Task: estimate the vdW-DF3-opt1 result for a slab cut parallel to the (100) plane of GeYZr (thickness ≈ 8 Å, indices referred to the ordered cell).
Answer: work function φ 3.57 eV

Task: estimate the PBEsol result for a (11-20) slab of AgCl$_{6}$Rb$_{2}$Rh (space group No. 164) (10.4 Å thick film) (remark: doubtful: this method may have relaxed the cell to another structure than the given one).
Answer: ionization potential (IP) 5.29 eV